DFT results

Task: estimate the r2SCAN result for a single layer of SnS-type SnS (at +4% strain along the armchair axis with the other axis held, in a form with the polar displacement turned along the zigzag axis, on the polar form's lattice) (remark: not checked against measurements).
Answer: relative energy E_rel with the polar configuration as reference 360.38 meV per 4-atom cell